crystal & symmetry & system & method & calculated band gap E$_g$ [eV] \\
\hline
HfTiMn$_3$Ge$_4$ & Fmm2 & - & BEEF-vdW & 0.00 \\
Pb$_4$CdTe$_5$ & C2/m & at 1.5 GPa & DFT-HSE06 & 0.66 \\